r2SCAN+rVV10 run on LaAc2ThP4 (P2/m) finished: interband part of Im ε(ω) at a photon energy of 3 eV = 6.2, interband part of Im ε(ω) at a photon energy of 5 eV = 8.5
r2SCAN+rVV10 run on AsCsGeTe3 (P2_1/m, No. 11) finished: As 4s orbital occupancy per atom = 2.0, occupied As 4s band center relative to the valence band maximum = -10.34 eV, As 4p orbital occupancy per atom = 2.9, occupied As 4p band center relative to the valence band maximum = -4.19 eV, Te 5s orbital occupancy per atom = 1.8, occupied Te 5s band center relative to the valence band maximum = -10.82 eV
r2SCAN run on Ag3GaSr2 (Fmmm, No. 69) finished: interband part of Im ε(ω) at a photon energy of 0.5 eV = 65, interband part of Im ε(ω) at a photon energy of 0.75 eV = 31, interband part of Im ε(ω) at a photon energy of 1 eV = 25, interband part of Im ε(ω) at a photon energy of 1.25 eV = 21, interband part of Im ε(ω) at a photon energy of 1.5 eV = 21, interband part of Im ε(ω) at a photon energy of 2 eV = 8.4
r2SCAN+rVV10 run on C9H14BrNO (Cc, No. 9) finished: N 2p orbital occupancy per atom = 2.6, occupied N 2p band center relative to the valence band maximum = -6.62 eV, Br 4p orbital occupancy per atom = 5.1, occupied Br 4p band center relative to the valence band maximum = -2.41 eV